rev-vdW-DF2 run on RuF5* on Ru(0001) (remark: this method missed its lab check on binding energies) finished: harmonic free energy of adsorption at 10 Pa (200 °C) = -3.00 eV, harmonic free energy of adsorption at 10 Pa (300 °C) = -2.72 eV, harmonic free energy of adsorption at 10 Pa (400 °C) = -2.43 eV
optB88-vdW//rev-vdW-DF2 run on MoH2Cp2 adsorbed on Mo(321) (remark: the same calculation in rev-vdW-DF2 missed its lab check on binding energies) finished: harmonic free energy of adsorption at 10 Pa (200 °C) = -3.14 eV, harmonic free energy of adsorption at 10 Pa (300 °C) = -2.87 eV, harmonic free energy of adsorption at 10 Pa (400 °C) = -2.60 eV